## L10 FePt [P4/mmm]
PBEsol results
longitudinal speed of sound in a polycrystal: 4.936 km/s
transverse speed of sound in a polycrystal: 2.650 km/s
elastic Debye temperature: 370.9 K
experiment: FePt (L1_0, P4/mmm): Debye temperature = 340 K (correlated Debye model)